Computed values

| crystal | case | functional | energy of the broken-symmetry S = 2 state relative to the S = 4 state [kJ/mol] | energy of the broken-symmetry S = 0 state relative to the S = 4 state [kJ/mol] | energy of the broken-symmetry S = 1 state relative to the S = 4 state [kJ/mol] | energy of the S = 0 state relative to the S = 4 state [kJ/mol] | energy of the S = 6 state relative to the S = 4 state [kJ/mol] |
|---|---|---|---|---|---|---|---|
| gaseous Ir4F20 | from the crystal with space group P21/c, 2 formula units per primitive cell, hypothetical packing copied from the Rh analogue | r²SCAN on an unrelaxed geometry taken from a crystal | 0.0 | 1.0 | 26.0 | 276 | 438 |